Simulation summary

threefold-coordinated O with a dangling bond (bonded to three Hf) near the a-HfO2/monolayer-MoS2 interface, 1.8 Å into the amorphous HfO2 from interface 1, total charge 0, reaction: O-H → bare O + H on a nearby anion / RPBE (remark: one path at one site in one model; not checked against measurements) / activation barrier in the forward direction: 0.77 eV / reverse barrier: 1.17 eV / ΔE = E_final − E_initial: -0.40 eV
near-interface C dangling bond with three Si back-bonds at SiO2 on both polar faces of 4H-SiC, in model 3, 0.8 Å into the 4H-SiC from interface 2, the C face, (000-1), of 4H-SiC against SiO2, total charge +1, reaction: C-H + H in a bond of the channel → bare C + H2 / HSE06 (remark: one path at one site in one model; the bonds that change differ from those named; this method missed its lab check) / activation barrier in the forward direction: 2.45 eV / reverse barrier: 0.23 eV / ΔE = E_final − E_initial: 2.22 eV
an N dangling bond (backed by three Ga) near the interface of SiO2 on the polar faces of GaN, 0.9 Å into the GaN from interface 2, the N face, (000-1), of GaN against SiO2, total charge 0, reaction: N-H → bare N + H on a nearby anion / HSE06 (remark: one path at one site in one model; not checked against measurements) / activation barrier in the forward direction: 1.11 eV
O-vacancy defect close to the Al2O3 (amorphous)/ZnO(11-20) heterointerface, 2.3 Å into the ZnO from interface 1, total charge 0, reaction: the O vacancy + H2 → 2 H on its cations / RPBE (remark: one path at one site in one model; more than one step, with one saddle converged; not checked against measurements) / activation barrier in the forward direction: 0.34 eV / reverse barrier: 1.19 eV
normal Ga-O bond in the near-interface region of Al2O3 on GaN(0001), 0.1 Å into the amorphous Al2O3 from interface 1, the Ga face, (0001), of GaN against Al2O3, total charge 0, reaction: among the atoms of Ga-O + HF, a step that breaks Ga-O, Al-F, O-H and Al-F and forms Ga-F, O-H, O-Al and O-Al / RPBE (remark: one path at one site in one model; a more direct path may be much lower; not checked against measurements) / activation barrier in the forward direction: 1.90 eV / reverse barrier: 0.48 eV
a Ga dangling bond (backed by two As and one O) near the interface of Al2O3 on cation-terminated In0.5Ga0.5As(001), 0.5 Å into the In0.5Ga0.5As from interface 2, the lower cation-terminated (001) face of In0.5Ga0.5As against Al2O3, total charge -1, reaction: Ga-H → bare Ga + H in a nearby bond / HSE06 (remark: one path at one site in one model; the bonds that change differ from those named; not checked against measurements) / activation barrier in the forward direction: 1.35 eV / reverse barrier: 0.47 eV / ΔE = E_final − E_initial: 0.88 eV
Si dangling bond backed by two O and one Si near the SiO2/Si(110) interface, 1.4 Å into the amorphous SiO2 from interface 1, total charge 0, reaction: Si• + HF → Si-F + H / r2SCAN (remark: one path at one site in one model; the released atom ends up bonded, not free; the climb out of an intermediate well exceeds this barrier; more than one step, with one saddle converged; not checked against measurements) / activation barrier in the forward direction: 0.18 eV